Calculated properties

Within r2SCAN, the 99Ru Mössbauer spectrum of B6 Mg2 Ru1 (No. 55) is found to have a Ru isomer shift relative to Ru metal of -0.19 mm/s, a signed quadrupole coupling constant (QCC) of Ru of 0.40 mm/s, a Vzz(Ru) of 5.21 ×10²¹ V/m² and a Ru-site field-gradient asymmetry parameter of 0.58.